{"compound": "GaN(10-10) + 8.1 F/nm² (adsorbed on the bare surface)", "system": "surface area of 0.99 nm² per cell", "method": "r²SCAN+rVV10", "remark": "a rebuilt layer, which a real surface needn't reach; from a provisional projection", "mean F-Ga ICOHP for added fluorine bonded to 2 Ga [eV]": -4.32, "⟨ICOBI⟩(F–Ga), added F, CN_Ga = 2": 0.39}